thermal ALD of Al₃Ti on Al-terminated Al₃Ti(110) using Ti(N(CH₃)₂)4 followed by Al(CH₃)₃ (doses: 10 Pa for 2 s then 100 Pa for 10 s, with 5 s purges) was studied in a mean-field microkinetic model on r2SCAN+rVV10//rev-vdW-DF2 (worse than guessing on published processes) (remark: this model missed its lab check; the model has no sink for the precursor's carbon, so any that stays limits growth; saturation is unsure, as dense layers rebuild the surface; no growth of Al3Ti, with solid C favoured; that may be false, as this functional puts deposition too far uphill; the co-reactant alone keeps depositing its own metal), where its net Al growth per cycle (300 °C) equals 0.79 atoms/nm² and its net Ti growth per cycle (300 °C) equals 0.00 atoms/nm².
The boron interstitial (Bᵢ) in cubic diamond (carbon) (lowest formation energy configuration for each q) was studied in DFT-HSE06 (remark: a doubtful state), where its transition level above valence band (+1/0) equals 1.22 eV, its pressure coefficient of the transition level's height above the valence band (+1/0) equals 3 meV/GPa and its pressure coefficient of the transition level's depth below the conduction band (+1/0) equals 3 meV/GPa.
An O atom (bonded to 2 In and 1 Ga; 3.07 Å from the defect) at an O vacancy holding one H (charge -1; as H on metal; the missing O was bonded to 3 In and 1 Ga; nearest metals Ga at 2.3 Å, In at 2.3 Å, In at 2.4 Å, In at 2.5 Å and Zn at 3.1 Å) in amorphous phase of In-Ga-Zn-O with 1:2:1 cation stoichiometry was studied in DFT-r2SCAN (remark: not checked against measurements; a learned potential made the glass; it may ionize in a larger cell; metals trap two of the electrons, and in HSE06 such forms are almost never as stable as charge +1; includes a lasting rearrangement of the glass; without the cell's charged background, about 0.2 eV higher per unit of positive charge; with the core hole its sign may differ), where its initial-state O 1s binding-energy shift (relative to its element's mean in the defect-free film) equals -0.33 eV and its initial-state O 1s binding-energy shift (relative to the same atom without the defect) equals -0.03 eV.
Substitutional germanium on the indium site (GeIn) in ZB indium phosphide was studied in DD-RSH-CAM + a hydrogenic model with r2SCAN's band mass (remark: this method missed its lab check), where its transition level above valence band (+1/0) equals 1.45 eV and its transition level below conduction band (+1/0) equals 0.00 eV.
Within ωB97M-V//r2SCAN+rVV10, the reaction C-H* + RuO4 → C-(RuO4·H)* at a full inhibitor layer of methanesulfonic acid (bound by MeSO3H + OH* → CH3SO3* + H2O; 0.7 per nm²) on methylated amorphous SiO₂ with 2.8 Si-CH₃/nm² and 1.4 OH/nm² (model of SiOCH) (1.45 nm² of surface per supercell) (remark: not checked against measurements; one patch of a glass that a learned potential made; the slab may have a lower form) is found to have a transition-state energy (relative to the separated reactants) of 0.84 eV, an activation barrier (from the adsorbed state) of 1.30 eV, a shift of the transition-state energy by the inhibitor (inhibited less uninhibited surface, each at its best site) of 0.05 eV and a reaction energy (from the separated reactants to the adsorbed products) of -1.94 eV.
The oxygen–oxygen complex (OAs–OAs) in zinc blende gallium arsenide (charge +2, atom: O with 3 Ga at 1.98 to 2.03 Å, part of the defect) was studied in DFT-r2SCAN, where its Bader charge of O (ground state) equals -1.17 e.
Within rev-vdW-DF2, the reaction CH₃CH₂C(O)CHCHCHCH* + O* → CH₃CHC(O)CHCHCHCH* + OH* on the Rh(111) surface (remark: the barrier may be too low, as DFT didn't follow the whole path) is found to have a C-H distance in the transition state (breaking bond) of 1.60 Å, a H-O distance in the transition state (forming bond) of 1.08 Å, a magnitude of the transition state's imaginary frequency (rigid slab) of 82 cm-1, a net Bader charge on the adsorbate in the transition state of -1.16 e and a zero-point correction to the forward barrier of -0.12 eV.
Within ωB97M-V//ωB97X-D3(BJ), gaseous SiFClBr2 (name: dibromochlorofluorosilane) is found to have a Br 4p share of the extra electron's orbital in the relaxed anion of 40 %, a Si 3s share of the extra electron's orbital in the relaxed anion of 30 %, a Si 3p share of the extra electron's orbital in the relaxed anion of 18 %, a Cl 3p share of the extra electron's orbital in the relaxed anion of 5 %, a share of the extra electron's orbital in the relaxed anion that lies outside the free atoms' occupied shells of 5 % and a root-mean-square radius of the extra electron's orbital in the relaxed anion of 2.3 Å.
the reaction 4 Al(C2H5)3(g) + 2 Ti(CH3)Cl3(g) → TiAl2(s) + 2 Al(C2H5)2Cl(g) + TiCl4(g) + 9 C2H2(g) + 14 H2(g) was studied in optB88-vdW//rev-vdW-DF2 (remark: this method missed its lab check, putting depositions too far uphill), where its electronic reaction energy equals 26.03 eV, its reaction free energy with each gas at 1 bar (200 °C) equals 10.69 eV, its reaction free energy with each gas at 1 bar (300 °C) equals 8.16 eV and its reaction free energy with each gas at 1 bar (400 °C) equals 5.61 eV.
polar o-ZrO₂ with 9.38% of the cations replaced by Ce (σ = 0, Zr₂₉Ce₃O₆₄ SQS (one configuration), homogeneous P reversal through Pbcm, O anions traversing the metal planes) was studied in r2SCAN+rVV10, where its mean travel of the anions relative to the cations equals 0.742 Å and its effective charge of an anion over its travel equals -2.03 e.
Within DD-PBE0 on HSE06 geometries, substitutional fluorine on the oxygen site (FO) in rutile titanium dioxide (P4₂/mnm, no. 136) (charge 0, spin 1/2, about Cs symmetry, nucleus: Ti with 6 O at 1.88 to 2.01 Å, 2.84 Å from the atom with the most spin) (remark: hardly checked against measurements for such a metal; much of the isotropic part may be the PAW potential's error; the orbital term is left out, and may be large) is found to have an isotropic ⁴⁷Ti hyperfine coupling a of 4.58 MHz.
Within ωB97M-V/C-PCM//B3LYP-D4 with no outer waters, the aqueous equilibrium [B(OH)4]⁻ + C4H6O6 ⇌ [B(C4H4O6)(OH)2]⁻ + 2 H2O (ligand, in any protonation state: L-tartrate) (remark: not checked against measurements, and ωB97M-V/SMD's mean absolute error on binding constants is 8.1 log units) is found to have a log10 of the equilibrium constant at 25 °C of 14.3.
Within detailed balance with unit sticking on optB88-vdW//rev-vdW-DF2, CH₃OH/Mo(321) (remark: the same calculation in rev-vdW-DF2 missed its lab check on binding energies) is found to have a log10 of the desorption rate constant in s⁻¹ (200 °C) of 5.7, a log10 of the desorption rate constant in s⁻¹ (300 °C) of 7.5 and a log10 of the desorption rate constant in s⁻¹ (400 °C) of 8.7.
Within r2SCAN+rVV10, the reaction Mg(C5H5)2(g) + NH2* → NH(MgC5H5)* + C5H6(g) (exchange with a surface group; the two bonds swap partners) at a surface Ga atom on otherwise H-covered In0.25Ga0.75N(0001) (H on three top atoms in four, a neighbouring Ga bears H, 1.11 nm² cell) (remark: one random arrangement of the alloy; the saddle covers only a later part of the step) is found to have a zero-point correction to the activation barrier (from an intermediate) of -0.08 eV and a zero-point correction to the transition-state energy (relative to the separated reactants) of -0.04 eV.
Within HSE06 on r2SCAN+rVV10 geometries, Pca2₁ Hf₀.₅Zr₀.₅O₂ with Y on 3.12% and Ta on 3.12% of the cation sites (σ = 0, Hf₁₅Zr₁₅YTaO₆₄ SQS (one configuration), homogeneous P reversal through Pbcm, O anions traversing the metal planes) is found to have a theoretical band gap (at the transition state) of 5.33 eV.
Within BEEF-vdW on rescaled rev-vdW-DF2 geometries, one boron atom incorporated on the rhodium sublattice of RhAl at 2.3 Å below the Al/Rh-terminated (110) face (B does not stay on-site when relaxed) (remark: the same calculation in rev-vdW-DF2 missed its lab check on pure metals) is found to have a substitution energy (B taken from gaseous BH3 minus 3/2 H2, Rh returned to solid Rh) of 2.70 eV and a segregation energy (from the like site 4.3 Å deep, negative if this site is favored) of -1.00 eV.
The arsenic–boron complex (AsSi–BSi) in diamond cubic silicon (Fd3̄m, no. 227) (charge 0, C3v symmetry, local vibrational mode: the 2nd highest of 2) was studied in DFT-r2SCAN (remark: less sure, as it changed much in a smaller cell), where its harmonic wavenumber equals 526 cm-1 and its harmonic wavenumber (¹⁰B in place of ¹¹B at the defect's B) equals 541 cm-1.
The 11 O atoms (those within 4 Å of the defect) at an O vacancy (charge +2; the missing O was bonded to 2 Ga and 1 Zn; nearest metals Zn at 1.9 Å, Ga at 2.1 Å, Ga at 2.7 Å, In at 3.6 Å and Ga at 3.8 Å) in amorphous InGaZnO4 was studied in DFT-r2SCAN (remark: not checked against measurements; a learned potential made the glass; includes a lasting rearrangement of the glass; without the cell's charged background, about 0.2 eV higher per unit of positive charge), where its mean initial-state O 1s binding-energy shift (relative to the same atoms without the defect) equals -0.18 eV.
solid Al(PMe3)Cl3 (crystalline molecular solid, P21/m symmetry, primitive-cell Z = 2) was studied in r2SCAN+rVV10//rev-vdW-DF2 (remark: the same calculation in rev-vdW-DF2 missed its lab check on differences between like compounds; melting and decomposition are ignored), where its log10 of the vapor pressure in Pa (25 °C) equals -2.4, its log10 of the vapor pressure in Pa (75 °C) equals 0.2, its log10 of the vapor pressure in Pa (125 °C) equals 2.1, its log10 of the vapor pressure in Pa (175 °C) equals 3.6 and its sublimation temperature at a vapor pressure of 1 Torr equals 398 K.
Within RPBE//r2SCAN+rVV10, N-covered Ru(0001) at a coverage of 11.9 N atoms/nm², starting from the clean surface (periodic surface cell, 0.76 nm² in area) (remark: a rebuilt layer, which a real surface needn't reach; r2SCAN+rVV10 missed its lab check on level shifts) is found to have a work function of 5.50 eV and a change in work function from the unmodified surface of 0.71 eV.
SrAuSi₃ (I4mm, no. 107) (crystal structure from r2SCAN) was studied in LAK + Boltzmann transport with a constant relaxation time (remark: the same calculation in r2SCAN missed its lab check on Hall coefficients for a constant mean free path; so anisotropic that a polycrystal's value can lie far from the mean), where its ordinary weak-field Hall coefficient at 295 K (negative if electron-like) (field along a) equals 5.43 ×10⁻¹⁰ m³/C, its ordinary weak-field Hall coefficient at 295 K (negative if electron-like) (field along c) equals 6.04 ×10⁻¹⁰ m³/C and its ordinary weak-field Hall coefficient at 295 K (negative if electron-like) (averaged over directions) equals 5.64 ×10⁻¹⁰ m³/C.
Within DFT (LDA), ZrO₂:Mg (Pca2₁, 3.12% cation-site substitution, 1.56% of O sites vacant for charge balance) (film orientation (001), biaxial strain -1%, one Zr₃₁MgO₆₃ SQS, switching path: uniform, via Pbcm, oxygen through the cation planes) (remark: the same calculation in r2SCAN+rVV10 missed its lab check; real films switch at far lower fields) is found to have an intrinsic coercive field from the path's steepest slope (forward) of 14.7 MV/cm and an intrinsic coercive field from the path's steepest slope (backward) of 14.7 MV/cm.
An O atom (bonded to 3 In; 2.27 Å from the defect) at an O vacancy holding two H (charge +2; as one H on metal and a hydroxyl; the missing O was bonded to 4 In; nearest metals In at 2.0 Å, In at 2.3 Å, In at 2.4 Å, In at 2.7 Å and In at 3.6 Å) in amorphous phase of In-Ga-Zn-O with 2:1:1 cation stoichiometry was studied in LAK on r2SCAN geometries (remark: such values missed their lab check; a learned potential made the glass), where its quadrupole coupling C_Q of ¹⁷O equals 4.35 MHz.
An O atom (bonded to 1 In and 3 Ga; 2.80 Å from the defect) at an O vacancy holding one H (charge -1; as H on metal; the missing O was bonded to 1 In, 1 Ga and 1 Zn; nearest metals Ga at 1.9 Å, Zn at 1.9 Å, In at 2.2 Å, In at 3.5 Å and Ga at 3.5 Å) in amorphous In-Ga-Zn oxide (In:Ga:Zn = 2:1:2) was studied in HSE06 on r2SCAN geometries (remark: such values missed their lab check; a learned potential made the glass; it may ionize in a larger cell; metals trap two of the electrons, and in HSE06 such forms are almost never as stable as charge +1), where its quadrupole coupling C_Q of ¹⁷O equals 1.74 MHz.